Calculated properties

WTiS2Te2 (P-6m2), -1% [11-20] uniaxial strain / HSEsol / calculated band gap 0.0 eV
BiLaLi2Se4 (P2/m) / HSE06 hybrid DFT / calculated band gap 2.0 eV
Hf2BiNaO6 (R3) / r2SCAN meta-GGA / mean electron mass 0.58 m_e
NiTiGe (Pnma) / PET-OMAD-S (machine-learned potential) / shear modulus (Hill average) 85.46 GPa / Young's modulus (Hill average) 217.8 GPa / Poisson's ratio (Hill average) 0.274 / longitudinal speed of sound in a polycrystal 6.114 km/s / transverse speed of sound in a polycrystal 3.409 km/s / elastic Debye temperature 474.7 K
V2O (P-3m1) / revTPSS / volume 10 Å³/atom
Ge4Sn (R3m) / DFT (PBEsol) / density of states within about 0.2 eV of the Fermi level 0.059 states/eV per atom
Ti2CP (P63/mmc) / HSE06 hybrid DFT / calculated band gap 0.0 eV
Al2La2Y (Cmmm) / mBEEF / energy of formation -0.3 eV/atom